DFT results

With r2SCAN meta-GGA, we obtain for CaGaGe in P6₃/mmc a net magnetic moment μ of 0.0 μB/atom.
With r2SCAN meta-GGA, we obtain for Y₂Mn₅Co₁₂ in R-3m a net magnetic moment μ of 1.9 μB/atom.
With r2SCAN+rVV10, we obtain for Tl₂MgSnTe₄ in I-42m a net magnetic moment μ of 0.0 μB/atom.
With HSE06 hybrid DFT, we obtain for monocalcium aluminate (CaAl₂O₄) in P2₁/c a net magnetic moment μ of 0.0 μB/atom.
With r2SCAN+U, we obtain for V₃MoO₆ in R3 a net magnetic moment μ of 0.0 μB/atom.
Calculations on SrAg₃F₆ in P2₁/c with r2SCAN meta-GGA (remark: the magnetic order is undecided) yield a net magnetic moment μ of 0.0 μB/atom.
With r2SCAN meta-GGA, we obtain for Zr₂Be₂Hg in P4/mbm a net magnetic moment μ of 0.0 μB/atom.
Calculations on KAg₂AsO₄ in I-42m with r2SCAN meta-GGA yield a net magnetic moment μ of 0.0 μB/atom.